Simulation summary

1. InN(0001)-2×2, N adatom structure, H-covered, reaction CH3(g) + H* → CH4(g) (abstraction by a radical) at a surface N adatom, periodic surface cell, 1.30 nm²: transition-state theory on rev-vdW-DF2//r²SCAN+rVV10 (remark: r2SCAN+rVV10 missed its lab check on barriers; a higher saddle may lie on the way; the barrier may be largely the molecule's release from another site) log10 of the number of barrier crossings per second per free site from the gas at 1 Torr, 400 °C 3.2, log10 of the number of barrier crossings per second per free site from the gas at 1 Torr, 550 °C 3.3, log10 of the number of barrier crossings per second per free site from the gas at 1 Torr, 700 °C 3.5
2. bare Mo(110), band of the bend of CH bonded to two C and Ru (mixed with the C-C stretch of CH bonded to two C and Ru; the highest in wavenumber of 6 such; 2 modes per cell) at the reacting site after the step RuCp2 → Ru(C5H5)* + C5H5*, 1.1 nm² cell: r²SCAN+rVV10 (remark: such values missed their lab check in r2SCAN+rVV10; the product may have lower forms) minimum harmonic wavenumber among the band's modes 1442 1/cm, harmonic wavenumber of the highest mode in the band 1448 1/cm
3. Ir(CH2CHCH2)3(ads) on CH3C-precovered Ir(111) with a CH3C areal density of 5.0 × 10^14 cm⁻², cell cross-section 1.61 nm^2: r²SCAN+rVV10//rev-vdW-DF2 (remark: the same calculation in rev-vdW-DF2 missed its lab check on clean surfaces) E_ad (negative = bound) -0.99 eV
4. AlAs (aluminum arsenide), Al-on-As antisite defect, spin-polarized, total moment 2 μB at charge state 0 and 1 μB at charge state -1: DD-r²SCAN (remark: such values missed their lab check) relaxation energy in charge state 0, from the equilibrium geometry of charge state -1 0.31 eV, mean number of phonons emitted (Huang–Rhys factor) on relaxing in charge state 0 from the charge -1 geometry 16, accepting-mode phonon energy ħΩ for charge state 0, along the 0/-1 configuration coordinate 18 meV, relaxation energy in charge state -1, from the equilibrium geometry of charge state 0 0.30 eV, mean number of phonons emitted (Huang–Rhys factor) on relaxing in charge state -1 from the charge 0 geometry 16, accepting-mode phonon energy ħΩ for charge state -1, along the 0/-1 configuration coordinate 18 meV
5. aqueous conversion of [Ti(H3SiO4)2(OH)3(H2O)]⁻ (octahedral, singlet, ligand bound by 2 O, protonated at O ×6) to [Ti(H3SiO4)2(OH)3]⁻ (trigonal bipyramidal, singlet, ligand bound by 2 O, protonated at O ×6), balanced by liquid water; ligand, in any protonation state: silicate: ωB97M-V/SMD//B3LYP-D4 with no outer waters (remark: not checked against measurements) ΔG⦵ at 25 °C -6.0 kJ mol⁻¹
6. reaction AlH3(N(CH3)3)* → AlH2(N(CH3)3)* + H* on Al-terminated θ-CuAl2(001) precovered with 1.1 iPr-amd per nm², 1.83 nm² cell, iPr-amd: N,N'-diisopropylacetamidinate: harmonic transition-state theory on RPBE//rev-vdW-DF2 (remark: the saddle is mainly another motion than the bond's breaking; may be too fast, as any rise to the separated fragments isn't counted) log10 of the forward rate constant in s⁻¹ at 200 °C 7.4, log10 of the forward rate constant in s⁻¹ at 300 °C 8.5, log10 of the forward rate constant in s⁻¹ at 400 °C 9.3, log10(s_r) at 300 °C, with s_r the reactive sticking coefficient without blocking by the layer -6.1
7. α-Al2O3 (R-3c), C on O's site next to Zn on Al's site, charge +2, spin 1/2, about C1 symmetry: HSE combined contribution of all aluminum atoms to the net spin magnetisation 0.07 electrons, combined contribution of all carbon atoms to the net spin magnetisation 0.60 electrons, combined contribution of all oxygen atoms to the net spin magnetisation 0.28 electrons, combined contribution of all zinc atoms to the net spin magnetisation 0.05 electrons
8. ZrSiO4 (zirconium silicate) (I4_1/amd), pair made of a P dopant on a Si site and a F dopant on an O site, charge 0, atom: O with 1 P at 1.57 Å and 2 Zr at 2.24 to 2.27 Å, 1.6 Å from the defect: r²SCAN ΔSCF (remark: such values missed their lab check) O 1s BE shift vs. pristine crystal 0.60 eV, initial-state contribution to the O 1s core-level shift relative to the perfect crystal 0.72 eV, core-hole screening component of the oxygen 1s XPS chemical shift vs. the defect-free crystal -0.12 eV